Computed values

RuNbO4 in P-421m, no. 113
functional: r2SCAN+D3(BJ)-ATM
V/N: 11.0 Å^3/atom